Calculated properties

Task: estimate the GW (G0W0 from PBE) result for GeSi3 (P-4m2, tetragonal) ((100) biaxial strain, ε = -1%).
Answer: calculated E_g (direct) 0.945 eV

Q: What does GGA-PBEsol give for CuAlTi2 (P4/mmm, tetragonal)?
A: The ΔE_f is -0.26 eV/atom.